Task: estimate the PBEsol result for tetragonal AlFe$_2$Mn [#139] (under 12 GPa).
Answer: largest spin moment on one atom 2.047 μB

Task: estimate the PBE result for rhombohedral Pb$_3$Si$_3$N$_8$ [#146].
Answer: calculated band gap 0.28 eV